Calculated properties

1. GdAlO3 (001) (Pnma) covered by TiAl3 (112) (I4/mmm): r2SCAN+rVV10 (remark: this method failed a lab check: work of separation) work of separation 1.54 J/m²
2. Fm-3m ThSe(100) on P42/mnm IrO2(110): r2SCAN+rVV10 work of separation 4.46 J/m², shortest distance across 2.09 Å, contact potential -2.94 eV
3. nitrogen substituted for germanium or silicon at the interface between SiO2 and the Si0.75Ge0.25(001) substrate, 2D concentration of 0.83×10¹⁴ atoms per cm²: r2SCAN meta-GGA (remark: another sort of site lies lower; an idealized interface; this method failed its lab check) segregation energy (from the interior of Si0.75Ge0.25) -1.56 eV, potential step from the dopant (rise of SiO2's bands against Si0.75Ge0.25's) -0.08 eV
4. Os on amorphous ZrO2: r2SCAN meta-GGA (remark: a learned potential made the glass) work function of the parted electrode 4.885 eV, unrelaxed work of separation 2.543 J/m²
5. BaTiO3 (11-20) (R3m) with a NbN (100) (Fm-3m) overlayer: r2SCAN+rVV10 with HSE06 band edges (remark: this method failed a lab check: a barrier's change between two metals on one substrate) electron barrier 0.21 eV, hole barrier 3.46 eV
6. Al3Be/SiO2 interface: r2SCAN with HSE06 band edges (remark: a learned potential made the glass; doubtful) hole barrier 5.386 eV
7. P-3m1 Sc2C(0001) on C2/m TaSb2(20-1): r2SCAN+rVV10 work of separation 2.74 J/m², shortest distance across 2.75 Å, contact potential -0.69 eV
8. TaB/ZnO (000-1) Schottky contact: r2SCAN meta-GGA interface energy -0.65 J/m²
9. Ce (001)/WB (112) interface: r2SCAN+rVV10 work of separation 3.47 J/m², work of adhesion (at most twice the metal's surface energy) 2.92 J/m², contact angle 0 degrees, spacing 2.16 Å
10. AlAs/Al0.1875Ga0.8125As0.9375Sb0.0625 interface on a (001) GaAs substrate: HSE06 + SOC electron barrier from the first layer into the second 0.024 eV, hole barrier from the first layer into the second -0.594 eV, calculated first layer's gap 1.971 eV, calculated second layer's gap 1.401 eV
11. ZrSi2/Si (100) Schottky contact, with interfacial Sb: r2SCAN meta-GGA interface energy 1.02 J/m²
12. TiAl on AlGaN2(10-10): r2SCAN meta-GGA interface energy 1.07 J/m²
13. MgF2 (100) (P4_2/mnm) covered by In (001) (I4/mmm): r2SCAN+rVV10 shortest distance across 2.90 Å, interface dipole 0.10 eV
14. CaZrO3 (001) (Pnma) covered by RbMnF3 (110) (Pm-3m): r2SCAN+rVV10 work of separation 1.92 J/m², shortest distance across 2.04 Å, interface dipole 0.53 eV
15. SrCO3 (101) (Pnma) covered by HfZrO4 (001) (P-1) [baddeleyite (001)]: r2SCAN+rVV10 work of separation 1.02 J/m², shortest distance across 2.24 Å, interface dipole 2.27 eV
16. Hf5Sn3/Ge (110) Schottky contact: r2SCAN meta-GGA interface energy -0.15 J/m²